{"compound": "MoF6·H2O", "space_group": "C2", "method": "r²SCAN+rVV10", "volume [Å³ per atom]": 12.2}
{"compound": "Li5Ba4B30", "space_group": "P4/m", "method": "DFT (PBEsol)", "bulk modulus [GPa]": 148}
{"compound": "BiVSiO6", "space_group": "P21/c", "method": "r²SCAN+rVV10", "volume [Å³ per atom]": 14.6}
{"compound": "Ta4NiH5", "space_group": "P2/m", "method": "a learned potential, on a structure that the potential relaxed and DFT didn't", "volume by a learned potential, on a structure that it relaxed and DFT didn't [Å³ per atom]": 9.67, "formation energy by a learned potential, on a structure that it relaxed and DFT didn't [eV per atom]": -0.063, "energy above rivals by a learned potential, on a structure that it relaxed and DFT didn't [meV per atom]": 128}
{"compound": "BiMg2Se3F", "space_group": "P2/c", "system": "spin polarisation off", "method": "r²SCAN+rVV10", "formation energy [eV per atom]": -1.55}
{"compound": "Y2MgO4", "space_group": "Pnma", "method": "r2SCAN meta-GGA", "calculated band gap [eV]": 3.00}
{"compound": "Ag2CoGe2Te5", "space_group": "P2_1", "method": "r²SCAN+rVV10", "largest atomic moment [μB]": 1.11, "magnetisation [T]": 0.05, "size of the spin polarisation at Fermi level [%]": 100, "lead of parallel spins over the best other order [meV per magnetic atom]": 6}
{"compound": "ferrous thiocyanate", "space_group": "C2/m", "method": "r²SCAN+rVV10", "magnetic moment [μB per atom]": 0.00}
{"compound": "Mg2Si3Te6S2", "space_group": "C2", "method": "r²SCAN+rVV10", "magnetic moment [μB per atom]": 0.00}
{"compound": "Mg5P2Te2", "space_group": "P-3m1", "method": "PET-MAD, harmonic, on a structure that the potential relaxed and DFT didn't", "lowest optical phonon at Γ (negative if imaginary) by a learned potential [cm⁻¹]": 66, "highest phonon at Γ without the LO shift by a learned potential [cm⁻¹]": 337, "lowest phonon among the waves that double the cell (negative if imaginary) by a learned potential [cm⁻¹]": 32, "most imaginary phonon (negative, or 0 if there is none) by a learned potential [cm⁻¹]": 0, "top of the phonon spectrum by a learned potential [cm⁻¹]": 391, "mean phonon frequency by a learned potential [cm⁻¹]": 196}
{"compound": "Hg3Cd4Te6I2", "space_group": "Cm", "method": "r2SCAN meta-GGA", "shear modulus [GPa]": 9, "Young's modulus [GPa]": 24}
{"compound": "D019 TiCo3", "method": "r2SCAN meta-GGA", "magnetic moment [μB per atom]": 0.80}
{"compound": "iron(III) oxide bromide", "space_group": "Pca2_1", "method": "r²SCAN+U+rVV10", "magnetisation with spins free to turn [T]": 0.00, "net moment per magnetic atom with spins free to turn [μB]": 0.00}
{"compound": "GeB2Se5", "space_group": "Pbcn", "method": "r²SCAN+rVV10", "magnetic moment [μB per atom]": 0.00}
{"compound": "LuAl3O6", "space_group": "Pca2_1", "method": "r2SCAN meta-GGA", "magnetic moment [μB per atom]": 0.00}
{"compound": "Zn2SiO4", "space_group": "P4122", "system": "(001) surface", "method": "r2SCAN meta-GGA", "ionization energy [eV]": 6.10}
{"compound": "In2AlN2", "space_group": "Pm", "method": "r2SCAN meta-GGA", "formation energy [eV per atom]": -0.64}
{"compound": "Pd15P2", "space_group": "R-3", "system": "(3-1-21) facet", "method": "r2SCAN meta-GGA", "surface energy [J/m²]": 1.49}
{"compound": "Mn2GeTaSe6", "space_group": "P-1", "method": "r²SCAN+rVV10", "calculated band gap [eV]": 0.00}
{"compound": "NbOBr2F", "space_group": "Imm2", "system": "(010) facet", "method": "r²SCAN+rVV10", "surface energy [J/m²]": 0.10}
{"compound": "Cu3BeFe8O16", "space_group": "C2", "method": "r²SCAN+U", "magnetic moment [μB per atom]": 0.00}
{"compound": "BaSr2MoSe6", "space_group": "Pca2_1", "method": "r2SCAN meta-GGA", "calculated least direct gap [eV]": 0.74}
{"compound": "Cu2RhO2F", "space_group": "P-1", "method": "r²SCAN+U", "formation energy [eV per atom]": -1.02}
{"compound": "La2PdSiO6", "space_group": "P-1", "method": "r2SCAN meta-GGA", "density [g/cm³]": 5.90, "energy above competing phases [meV/atom]": 76, "cohesive energy [eV/atom]": 6.29}